PBE+U run on FeCo3Cu3O8 in R-3m finished: V/N = 13 Å³/atom
r2SCAN meta-GGA run on In2B2N3P in Amm2 finished: density of states N(E) averaged over approximately E_F ± 0.2 eV = 0.368 states/eV per atom
DFT-LDA run on hcp Cd in P63/mmc, +2.25% uniaxial strain along [11-20], other dimensions held finished: density of states N(E) averaged over approximately E_F ± 0.2 eV = 0.305 states/eV per atom, mean Fermi speed = 11.87 10⁵ m/s
r²SCAN+rVV10 run on CuI-V, uniaxial strain ∥ [110]: +2%, transverse dimensions constant finished: lowest ω_opt(Γ) (< 0 if imaginary) = -58.30 cm-1